Simulation summary

We ran r2SCAN+rVV10 on Cs9GaO4 [I4/mcm] and found that its formation energy per atom is -1.20 eV per atom.
When Heusler Ni2VSn [Fm-3m] is calculated with r2SCAN0, the formation energy per atom is -0.27 eV per atom.
We ran r2SCAN+rVV10 on As3 Ba5 [P63/mcm] and found that its formation energy per atom is -1.29 eV per atom.
When Ni1 Rh2 Sn1 [Fm-3m] is calculated with r2SCAN meta-GGA, the formation energy per atom is -0.28 eV per atom.
When Au1 Ba2 Mg1 [R3m] is calculated with r2SCAN+rVV10, the formation energy per atom is -0.39 eV per atom.
When Mn5Si3-type Ti5Si3 is calculated with r2SCANh, the formation energy per atom is -0.82 eV per atom. When it is measured, the formation enthalpy is -138 kcal/mol (298 K).
When LaCu2PuO2Se2 [P4mm] is calculated with r2SCAN meta-GGA, the formation energy per atom is -2.10 eV per atom.
We ran r2SCAN0 on δ-TiH2 [Fm-3m] and found that its formation energy per atom is -0.53 eV per atom. In experiments on it, the formation enthalpy is -144 kJ/mol (cubic, 298 K).